First-principles data

With r2SCAN, we obtain for monoclinic Ba3SrAu2O4Cl2 (No. 8) a mean distance from the Cl site to its 18 nearest neighbours of 3.755 Å.